Computed values

Calculations on a surface Al atom (bonded to 7 Al, and to C of the adsorbate; 0.2 Å above the adsorbate-free surface's top heavy atom) beside the adsorbed product of the step OMe* → H2C=O* + H* (earlier: OMe is adsorbed alone) on adsorbate-free Al (111) facet (coverage 0.91 per nm²) with r2SCAN ΔSCF on r2SCAN+rVV10 geometries (remark: its lab check passed, but had no case like this; the product may have lower forms) yield an E_B(Al 2p3/2) (E_F = 0, calibrated to one experimental line) of 72.69 eV, an Al 2p3/2 chemical shift referenced to the substrate's own Al 2p3/2 line of 0.03 eV, an initial-state contribution to the Al 2p3/2 core-level shift relative to the substrate peak of -0.09 eV and a final-state component of the Al 2p3/2 CLS (referenced to the substrate line) of 0.12 eV. With r2SCAN ΔSCF on r2SCAN+rVV10 geometries, we obtain for a surface Al atom (bonded to 4 O, and to O of the adsorbate; 1.6 Å below the adsorbate-free surface's top heavy atom) beside intact adsorbed acetic acid on (0001) face of alpha-phase Al₂O₃, hydroxylated to 5.1 terminally bound and 5.1 bridge-bonded OH per nm² (coverage 0.73 per nm²) (remark: its calibration, in a metal, may not carry over; a bond of the surface opens) a BE(Al 2p3/2) relative to E_vac of the surface prior to adsorption (single-line experimental calibration) of 80.52 eV.